Computed values

According to DFT-PBEsol, KZnAs (F-43m) has a density of 3.945 g/cm^3, a mean nearest-neighbour distance of 2.905 Å, a length of lattice vector a of 6.710 Å and an avg. NN distance at the K site (4 neighbors) of 2.905 Å. At the DFT-PBE level, ordered AgIn0.5Ga0.5Te2 (Ama2) shows a density of 5.618 g/cm^3, a mean nearest-neighbour distance of 2.728 Å, a length of lattice vector a of 9.146 Å, a lattice constant b of 9.117 Å and a lattice parameter c of 12.91 Å. According to rev-vdW-DF2, MgGeO2 (P4mm) has a density of 3.406 g/cm^3, a mean nearest-neighbour distance of 1.999 Å, a length of lattice vector a of 3.773 Å and an avg. NN distance at the Ge site (4 neighbors) of 2.100 Å. According to DFT-PBE, Au2CuIn3 (P-3m1) has a density of 10.16 g/cm^3, a mean nearest-neighbour distance of 2.743 Å, a length of lattice vector a of 4.288 Å and an avg. NN distance at the In site (6 neighbors) of 2.832 Å. According to DFT-PBE, ordered Sc0.5In0.5N (P4/mmm) has a density of 6.317 g/cm^3 and a mean nearest-neighbour distance of 2.302 Å. At the DFT-PBEsol level, MgTeO4 (Cmcm) shows a density of 4.507 g/cm^3, a mean nearest-neighbour distance of 1.866 Å, a length of lattice vector a of 5.666 Å, a lattice constant b of 8.704 Å and a lattice parameter c of 6.453 Å. Measurements on CdSe (hexagonal, P63mc) find a density of 5.655 g/cm³ (single crystal, 298 K). According to PBE+D3(BJ), CdSe (P3221) has a density of 6.567 g/cm^3 and a length of lattice vector a of 4.127 Å. According to DFT-PBEsol, ordered Hf0.25Zr0.75Se2 (Amm2) has a density of 6.469 g/cm^3, a mean nearest-neighbour distance of 2.665 Å, a length of lattice vector a of 4.590 Å, a lattice constant b of 9.156 Å, a lattice parameter c of 13.24 Å and a mean first-shell distance ⟨R⟩ for the Se site of 2.946 Å. At the DFT-PBEsol level, Nb3TiC2 (Cm) shows a density of 7.195 g/cm^3, a mean nearest-neighbour distance of 2.129 Å, a length of lattice vector a of 10.64 Å, a lattice constant b of 3.136 Å, a lattice parameter c of 5.259 Å and a β (conventional cell) of 112.7 °. According to DFT-PBEsol, BiVSe4 (P21/m) (starting from the P21 structure) has a density of 5.239 g/cm^3, a mean nearest-neighbour distance of 2.354 Å, a length of lattice vector a of 6.204 Å, a lattice parameter c of 6.569 Å, a β (conventional cell) of 115.2 ° and a shortest Bi nearest-neighbor distance of 2.771 Å. According to DFT-PBEsol, WHfO4 (Cmmm) has a density of 9.975 g/cm^3, a mean nearest-neighbour distance of 2.025 Å, a length of lattice vector a of 6.768 Å, a lattice constant b of 6.941 Å, a lattice parameter c of 3.022 Å and an avg. NN distance at the Hf site (6 neighbors) of 2.061 Å. When YCrO3 (perovskite, Pnma) is measured, the density is 5.746 g/cm³ (from unit-cell volume). At the DFT-PBE level, YCrO3 (R-3c) shows a density of 5.662 g/cm^3, a mean nearest-neighbour distance of 2.024 Å, a length of lattice vector a of 5.470 Å, a lattice parameter c of 12.83 Å and an avg. NN distance at the Y site (3 neighbors) of 2.222 Å. At the PBE+D3(BJ) level, ordered GaSe0.5S0.5 (P3m1) (P3m1 ordered phase, 33% dissimilar pairs) shows a density of 4.505 g/cm^3 and a mean nearest-neighbour distance of 2.419 Å. At the DFT-PBE level, ZnCdGe2O6 (R3) shows a density of 6.265 g/cm^3, a mean nearest-neighbour distance of 1.953 Å and a length of lattice vector a of 5.125 Å. In the lab, unstrained K2TiCl6 (Fm-3m) shows a density of 2.4 g/cm³ (298 K). At the DFT-PBEsol level, vacancy-ordered double perovskite K2TiCl6 (-1.6% axial strain in the [110] direction) shows a density of 2.471 g/cm^3, a mean nearest-neighbour distance of 2.565 Å, a shortest Ti–neighbor distance in the first coordination shell of 2.329 Å, a d_max from Ti to its first coordination shell of 2.338 Å and a mean strain normal to the load axis of 0.443 %. According to DFT-r2SCAN, CoRu (P63/mmc) has a density of 10.67 g/cm^3, a mean nearest-neighbour distance of 2.576 Å, a length of lattice vector a of 2.628 Å, a lattice parameter c of 8.328 Å and an avg. NN distance at the Ru site (12 neighbors) of 2.602 Å. According to DFT-PBE, NiPd (R-3m) has a density of 10.26 g/cm^3, a mean nearest-neighbour distance of 2.630 Å, a length of lattice vector a of 2.698 Å, a lattice parameter c of 12.72 Å and an avg. NN distance at the Ni site (12 neighbors) of 2.664 Å. In the lab, NbC (Fm-3m) shows a density of 7.788 g/cm³. At the DFT-PBEsol level, NbC (P63mc) shows a density of 7.004 g/cm^3, a mean nearest-neighbour distance of 2.110 Å, a length of lattice vector a of 3.647 Å, a lattice parameter c of 12.96 Å and an avg. NN distance at the Nb site (4 neighbors) of 2.128 Å. According to DFT-PBE, CsKSnCl6 (F-43m) (-2.4% axial strain in the [001] direction) has a density of 2.896 g/cm^3, a mean nearest-neighbour distance of 2.745 Å, a shortest Sn–neighbor distance in the first coordination shell of 2.467 Å, a d_max from Sn to its first coordination shell of 2.480 Å and a mean strain normal to the load axis of 0.837 %. When unstrained ZrN (fcc, Fm-3m) is measured, the density is 7.32 g/cm³. According to DFT-PBEsol, rock-salt ZrN (Fm-3m) (-1.6% uniaxial strain along [110]) has a density of 7.458 g/cm^3, a mean nearest-neighbour distance of 2.267 Å, a shortest N–neighbor distance in the first coordination shell of 2.267 Å, a d_max from N to its first coordination shell of 2.280 Å and a mean strain normal to the load axis of 0.477 %. At the DFT-PBEsol level, Tl2LiInCl6 (P4/mmm) shows a density of 4.815 g/cm^3, a mean nearest-neighbour distance of 2.625 Å, a length of lattice vector a of 5.035 Å, a lattice parameter c of 10.11 Å and an avg. NN distance at the Tl site (4 neighbors) of 3.188 Å. At the PBE+D3(BJ) level, SbB7N8 (Cm) shows a density of 2.824 g/cm^3, a mean nearest-neighbour distance of 1.488 Å, a length of lattice vector a of 16.64 Å, a lattice constant b of 2.559 Å, a lattice parameter c of 8.740 Å and a β (conventional cell) of 102.0 °. At the DFT-PBEsol level, Mg2HfSnO6 (P4/mmm) shows a density of 5.643 g/cm^3, a mean nearest-neighbour distance of 2.159 Å, a length of lattice vector a of 4.033 Å, a lattice parameter c of 7.993 Å and an avg. NN distance at the Mg site (12 neighbors) of 2.843 Å. Experimentally, SiO2 (stishovite, P42/mnm) at ambient pressure has a density of 4.3 g/cm³. At the DFT-PBEsol level, stishovite (SiO2) (P42/mnm) (pressure: 9 GPa) shows a density of 4.352 g/cm^3, a mean nearest-neighbour distance of 1.757 Å and a shortest Si nearest-neighbor distance of 1.757 Å. At the DFT-r2SCAN level, Pb3GeS4 (P4/mmm) shows a density of 6.786 g/cm^3, a mean nearest-neighbour distance of 2.829 Å, a length of lattice vector a of 4.142 Å, a lattice parameter c of 11.73 Å and an avg. NN distance at the S site (6 neighbors) of 2.931 Å. According to DFT (LDA), Cs2SnF6 (P-3m1) has a density of 5.292 g/cm^3, a mean nearest-neighbour distance of 2.196 Å, a length of lattice vector a of 6.144 Å, a lattice parameter c of 4.784 Å and an avg. NN distance at the Sn site (6 neighbors) of 1.977 Å. Experimentally, YAlO3 (P63/mmc) has a = 3.678, c = 10.52 Å (hexagonal). Experimentally, YAlO3 (Pnma) has a density of 5.37 g/cm³ (298 K, Ce-activated). According to DFT-PBE, YAH (YAlO3) has a density of 4.536 g/cm^3, a mean nearest-neighbour distance of 1.946 Å, a length of lattice vector a of 3.476 Å, a lattice parameter c of 11.47 Å and an avg. NN distance at the Al site (5 neighbors) of 1.932 Å. At the DFT-PBE level, Mn2AlP2 (Cmmm) shows a density of 4.196 g/cm^3, a mean nearest-neighbour distance of 2.414 Å, a length of lattice vector a of 3.784 Å, a lattice constant b of 15.35 Å, a lattice parameter c of 2.709 Å and an avg. NN distance at the P site (2 neighbors) of 2.381 Å. At the r2SCAN+rVV10 level, ordered SnS0.125Se0.5Te0.375 (Pm) shows a density of 6.020 g/cm^3, a mean nearest-neighbour distance of 2.776 Å, a length of lattice vector a of 9.403 Å, a lattice constant b of 4.213 Å, a lattice parameter c of 11.70 Å and a β (conventional cell) of 90.58 °. According to PBE+D3(BJ), BiVTe4 (P2/m) has a density of 7.524 g/cm^3, a mean nearest-neighbour distance of 2.754 Å, a length of lattice vector a of 5.935 Å, a lattice constant b of 3.787 Å, a lattice parameter c of 7.592 Å and a β (conventional cell) of 94.90 °. At the DFT-PBE level, ordered Hf0.5Ti0.5N (P-6m2) shows a density of 9.877 g/cm^3, a mean nearest-neighbour distance of 2.191 Å, a length of lattice vector a of 3.059 Å, a lattice parameter c of 5.278 Å and an avg. NN distance at the Ti site (6 neighbors) of 2.178 Å. At the DFT-PBEsol level, Sr2SnTiO6 (Fm-3m) shows a density of 5.764 g/cm^3, a mean nearest-neighbour distance of 2.126 Å, a length of lattice vector a of 7.961 Å and an avg. NN distance at the Sr site (8 neighbors) of 2.815 Å.